First-principles data

formula & space group & system & theory & remark & result \\
\hline
MgIr2Sn2 & P-3m1, No. 164 & - & vdW-DF-cx & - & volume 18.8 Å³/atom \\
LaIn2BiTeS3 & Pm, No. 6 & - & r2SCAN meta-GGA & - & E_f -0.97 eV/atom \\
NaLuAs2O6 & R3 & - & WC & - & E_f -1.82 eV/atom \\
Zr3IrCuNiAl3 & P-6, No. 174 & - & WC & - & E_f -0.70 eV/atom \\
Sr2Bi2S5 & C2/m & - & DFT (PBEsol) & - & low-frequency dielectric constant 38.9 \\
Bi3AsO4F4 & P1, No. 1 & - & SevenNet-0+D3(BJ) (machine-learned potential) & without LO-TO splitting & highest Γ-point phonon frequency 684 cm^-1 \\
CaLa2AgAl3Ge2 & Amm2, No. 38 & - & r2SCAN meta-GGA & - & resistivity ρ at 300 K 137.7 micro-ohm cm \\
RbKBaSrBr6 & R3, No. 146 & - & DFT-LDA & doubtful: it relaxed to a cell whose proportions differ from the given one's by over 8% & CBM effective mass 0.38 m₀ \\
AgHg2ScSe3S & Cm, No. 8 & - & HSE06 hybrid DFT & - & computed band gap Eg 1.52 eV \\
Al5P4As & Imm2, No. 44 & - & PBEsol+D3(BJ) & - & E_f -0.48 eV/atom \\
In3AlSbN3 & Pmm2, No. 25 & - & r2SCAN meta-GGA & - & crystallographic density Dx 6.177 g/cm³; mean nearest-neighbor separation 2.140 Å; lattice parameter a 3.669 Å; b-axis lattice constant 7.264 Å; unit-cell edge length c 5.398 Å; mean bond length between the N site and its 4 nearest neighbours 2.178 Å \\
HfZrMoRh & P4mm, No. 99 & - & MS-B86bl & - & electronic DOS in a window of about ±0.2 eV centered on the Fermi energy 0.816 states/eV per atom; mean Fermi speed 3.365 10⁵ m/s \\
Au3TaSe2Te2 & Cmm2 & - & DFT (PBEsol) & doubtful & direction-averaged optical dielectric constant 9.653; directionally averaged long-wavelength refractive index 3.107 \\
AgAlO2 & P63/mmc & +3.38% shear strain between [11-20] and [0001] & r2SCAN meta-GGA & - & lowest zone-center optical phonon frequency (negative if imaginary) 49.12 cm^-1; lattice thermal conductivity (κxx + κyy + κzz)/3 at 300 K 42.04 W/(m·K); lattice contribution to the thermal conductivity normal to the c axis at 300 K 45.22 W/(m·K); c-axis lattice thermal conductivity at 300 K 35.66 W/(m·K); mean κ_lat of the monoisotopic crystal at T = 300 K 42.60 W/(m·K) \\
WPt3Cu2 & P4/mmm & - & EAM (force field) & doubtful: it relaxed to a cell whose proportions differ from the given one's by over 8% & lowest zone-center optical phonon frequency (negative if imaginary) 56.40 cm^-1 \\
SrHfSi2O7 & Cmcm, No. 63 & - & TASK & doubtful & direction-averaged hole mass mh (harmonic mean) 4.395 m₀ \\